Relaxed structures from a DFT study of Cd on Ga's site next to a vacancy of Ga in GaP (F-43m)

They can include metastable forms, forms that only their symmetry keeps from distorting, and reference structures, such as a clean host or a free molecule. Many lattices were held, and may come from another functional. Learned potentials proposed many of the starting structures, and made any amorphous part.

A supercell with the defect (1 Cd, 106 Ga and 108 P atoms, charge -2), relaxed in r2SCAN:
215
Lattice="0 0 16.3558 0 16.3559 0 -16.3559 0 0" pbc="T T T"
Ga -8.177 2.734 0.009
Ga -10.875 5.474 0.023
Ga -13.625 8.16 0.007
Ga -8.145 8.167 0.01
Ga -10.855 10.824 0.041
P -4.065 1.354 1.347
P -1.348 4.065 1.348
P -1.347 9.561 1.348
P -14.958 12.333 1.282
P -4.079 12.27 1.347
P -12.254 15 1.318
P -1.303 14.973 1.303
P -14.858 1.427 1.388
P -9.528 1.37 1.375
P -12.232 4.126 1.375
P -6.797 4.09 1.37
P -14.993 6.8 1.366
P -9.515 6.833 1.387
P -4.073 6.818 1.358
P -12.264 9.512 1.39
P -6.8 9.547 1.37
P -9.531 12.256 1.374
P -6.814 14.993 1.362
Ga -13.594 0.005 2.714
Ga -8.177 0.006 2.727
Ga -16.308 2.703 2.696
Ga -10.895 2.733 2.728
Ga -5.433 2.711 2.719
Ga -13.618 5.448 2.734
Ga -8.167 5.444 2.738
Ga -2.705 5.437 2.706
Ga -16.346 8.186 2.711
Ga -5.44 8.175 2.725
Ga -13.626 10.949 2.681
Ga -8.167 10.909 2.738
Ga -2.717 10.913 2.717
Ga -16.352 13.638 2.691
Ga -10.914 13.648 2.699
Ga -5.44 13.635 2.719
Ga -2.672 16.327 2.672
Ga -10.896 8.17 2.759
P -12.238 1.356 4.106
P -6.811 1.361 4.097
P -1.346 1.354 4.064
P -14.985 4.084 4.094
P -9.533 4.087 4.109
P -4.081 4.088 4.082
P -12.263 6.812 4.118
P -6.808 6.819 4.096
P -1.357 6.818 4.074
P -4.084 9.547 4.084
P -14.984 9.571 4.061
P -9.537 9.554 4.11
P -12.265 12.282 4.08
P -6.81 12.279 4.099
P -1.347 12.269 4.079
P -14.984 14.996 4.071
P -9.543 14.993 4.088
P -4.08 15.004 4.08
Ga -2.719 2.71 5.433
Ga -16.352 5.448 5.438
Ga -13.63 8.205 5.443
Ga -2.725 8.175 5.44
Ga -16.354 10.909 5.446
Ga -13.636 13.639 5.447
Ga -2.72 13.635 5.44
Ga -16.349 16.351 5.441
Ga -13.627 2.707 5.455
Ga -8.181 2.714 5.47
Ga -10.906 5.436 5.476
Ga -5.45 5.445 5.451
Ga -8.179 8.177 5.462
Ga -10.911 10.925 5.462
Ga -5.452 10.906 5.451
Ga -8.188 13.638 5.463
Ga -10.9 16.351 5.469
Ga -5.465 16.351 5.465
P -14.997 1.353 6.825
P -9.554 1.355 6.847
P -4.096 1.36 6.811
P -12.271 4.065 6.837
P -6.821 4.088 6.822
P -1.369 4.088 6.799
P -14.991 6.819 6.789
P -9.544 6.814 6.828
P -4.095 6.818 6.809
P -6.821 9.549 6.821
P -1.37 9.545 6.8
P -12.271 9.561 6.829
P -14.997 12.273 6.817
P -9.557 12.29 6.842
P -4.099 12.278 6.809
P -12.277 14.994 6.829
P -1.363 14.992 6.813
P -6.858 15.003 6.857
Ga -0.01 8.164 8.145
Ga -2.727 0.004 8.177
Ga -10.93 2.694 8.226
Ga -5.469 2.713 8.182
Ga -0.008 2.732 8.179
Ga -8.192 5.44 8.192
Ga -2.738 5.442 8.168
Ga -13.641 5.451 8.171
Ga -10.911 8.182 8.186
Ga -5.462 8.176 8.179
Ga -13.642 10.92 8.196
Ga -8.187 10.915 8.187
Ga -2.739 10.907 8.167
Ga -10.932 13.647 8.222
Ga -5.463 13.637 8.187
Ga 0.001 13.637 8.191
Ga -13.653 16.336 8.21
Ga -8.257 16.347 8.257
P -1.374 1.367 9.529
P -15.008 4.111 9.529
P -4.108 4.085 9.535
P -12.265 6.802 9.536
P -6.827 6.813 9.546
P -1.386 6.83 9.516
P -14.997 9.502 9.508
P -9.548 9.55 9.549
P -4.109 9.551 9.537
P -1.375 12.254 9.53
P -4.089 14.992 9.542
P -12.339 1.365 9.599
P -6.847 1.355 9.555
P -9.558 4.076 9.558
P -12.291 12.286 9.584
P -6.842 12.289 9.556
P -15.018 14.989 9.578
P -9.682 15.024 9.682
Ga -8.228 2.693 10.931
Ga -2.726 2.731 10.896
Ga -10.928 5.431 10.929
Ga -5.476 5.433 10.907
Ga -0.021 5.471 10.877
Ga -13.636 8.155 10.897
Ga -8.185 8.182 10.912
Ga -2.76 8.165 10.896
Ga -0.044 10.82 10.853
Ga -10.917 10.906 10.917
Ga -5.462 10.923 10.91
Ga -8.222 13.646 10.931
Ga -2.701 13.646 10.913
Ga -5.469 16.351 10.9
Ga -16.314 0.1 10.952
Ga -13.744 2.711 10.972
Ga -13.699 13.598 10.978
Ga -11.13 0.038 11.128
P -4.106 1.355 12.238
P -1.371 4.121 12.234
P -15.028 12.118 12.206
P -9.602 1.364 12.34
P -12.279 4.069 12.28
P -6.837 4.064 12.272
P -14.998 6.804 12.262
P -9.536 6.802 12.266
P -4.117 6.807 12.265
P -12.258 9.505 12.258
P -1.392 9.509 12.263
P -6.827 9.56 12.271
P -9.584 12.286 12.29
P -4.081 12.28 12.264
P -6.829 14.994 12.277
P -1.32 14.998 12.252
P -14.901 1.277 12.36
P -12.675 14.926 12.67
Ga -16.315 2.711 13.517
Ga -16.19 13.646 13.542
Ga -2.715 0.005 13.594
Ga -5.454 2.707 13.628
Ga -13.637 5.428 13.638
Ga -2.732 5.445 13.618
Ga -8.168 5.453 13.641
Ga -10.896 8.156 13.637
Ga -5.441 8.204 13.629
Ga -0.007 8.159 13.625
Ga -13.625 10.849 13.625
Ga -8.195 10.92 13.641
Ga -2.681 10.949 13.624
Ga -5.447 13.639 13.635
Ga -10.968 2.716 13.746
Ga -10.979 13.6 13.696
Ga -8.211 16.336 13.653
P -14.407 14.993 14.402
P -12.357 1.286 14.904
P -1.391 1.429 14.858
P -6.826 1.353 14.997
P -14.984 4.056 14.986
P -9.525 4.115 15.01
P -4.095 4.084 14.986
P -12.261 6.805 14.999
P -6.787 6.823 14.992
P -1.365 6.799 14.993
P -14.998 9.513 14.997
P -9.51 9.504 14.997
P -4.06 9.572 14.984
P -12.209 12.122 15.025
P -6.818 12.274 14.996
P -1.282 12.333 14.956
P -9.581 14.991 15.017
P -4.072 14.995 14.984
Cd -16.1 0.009 16.097
Ga -13.547 13.648 16.19
Ga -10.952 0.104 16.314
Ga -13.514 2.716 16.32
Ga -2.698 2.705 16.309
Ga -16.335 5.42 16.335
Ga -2.711 8.186 16.346
Ga -16.335 10.931 16.335
Ga -5.442 16.351 16.348
Ga -5.438 5.45 16.352
Ga -5.446 10.91 16.353
Ga -8.192 13.638 16.354
Ga -2.691 13.637 16.352
